Within r²SCAN+D3(BJ)-ATM, CaSO (Imm2) is found to have an average volume per atom of 18 Å3/atom.
CrB (Cmcm) (+1.5% shear strain between [001] and [010]) was studied in HSE12s, where its DOS within ~0.2 eV of EF equals 0.421 states/eV per atom, its average band velocity magnitude at EF equals 4.932 10⁵ m/s, its E_strain equals 1.320 meV/atom and its τ equals 3.602 GPa.
Within DFT (PBEsol), Rb2NaFeBr6 (No. 225) (remark: not the ground state; without LO-TO splitting) is found to have a highest phonon wavenumber at q = 0 (without LO–TO splitting) of 183 cm^-1.
Within r²SCAN+D4, delafossite LaCuO2 (-1.6% (10-10) biaxial strain) is found to have an E_strain of 5.787 meV/atom and a direction-averaged in-plane stress σip (positive for tension) of -3.271 GPa.
Within PET-OMAD-S (machine-learned potential), MgZn3Se4 (Cm) (Cm order with 42% unlike pairs) is found to have an average volume per atom of 23 Å3/atom.
Y2Pt2In (No. 127) was studied in r2SCAN meta-GGA, where its average volume per atom equals 22 Å3/atom.
Within MACE-MPA-0 (machine-learned potential), InGa5P2As4 (No. 156) is found to have an isotropic shear modulus μ (Hill approximation) of 32.32 GPa, a VRH-averaged elastic modulus E of 83.37 GPa, a stiffness matrix element C11 of 108.6 GPa, a stiffness matrix element C12 of 47.81 GPa, a stiffness matrix element C13 of 34.55 GPa and a stiffness matrix element C33 of 145.8 GPa.
ordered Ba0.5Ca0.5AgAs (No. 164) was studied in AM05 (remark: doubtful: it includes the strain energy of another functional's geometry), where its ΔHf equals -0.8 eV per atom.